{"formula": "Ag4Au3 (010)", "sg": "Immm, No. 71", "case": "10.2 Å film", "xc": "GGA-PBEsol", "work function φ [eV]": 4.66}
{"formula": "Ga2CuBa (001)", "sg": "Cmcm, No. 63", "case": "7.1 Å film", "xc": "EV93", "work function φ [eV]": 2.92}
{"formula": "Zn2Cu2Ca (100)", "sg": "I4/mmm, No. 139", "case": "6.2 Å film", "xc": "GGA-PBEsol", "work function φ [eV]": 3.71}
{"formula": "YNi4As2", "sg": "P42/mnm", "case": "(001) surface, 3.7 Å film", "xc": "LDA", "work function φ [eV]": 4.44}
{"formula": "In2AlSb3", "sg": "Cmc21", "case": "(010) surface, 9.1 Å film", "xc": "LDA", "work function φ [eV]": 4.54}
{"formula": "V10Mo", "sg": "C2/m", "case": "(100) surface, 10.6 Å film", "xc": "HSE06", "work function φ [eV]": 3.59}
{"formula": "LaCoNiAs2", "case": "(100) film, about 8 Å thick, with Ce for the outermost La", "xc": "BLYP+U+SOC", "remark": "doubtful", "work function φ [eV]": 3.82}
{"formula": "Pt3Au", "sg": "Pmmm", "case": "(110) surface, 9.1 Å film", "xc": "TASK", "work function φ [eV]": 5.38}
{"formula": "Nb2NiS4Se2", "sg": "C2/m, No. 12", "case": "two-dimensional structure, 1 layer", "xc": "SG4", "work function φ [eV]": 5.28}
{"formula": "VP4", "sg": "C2/m", "case": "(001) surface, 9.8 Å film", "xc": "GGA-PBEsol", "work function φ [eV]": 5.15}
{"formula": "Rh4IrNb5 (110)", "sg": "P4/mmm, No. 123", "case": "8.0 Å film", "xc": "GGA-PBEsol", "work function φ [eV]": 4.47}
{"formula": "CoCu6Al", "sg": "R-3m", "case": "(11-20) surface, 10.1 Å film", "xc": "GGA-PBEsol", "work function φ [eV]": 4.87}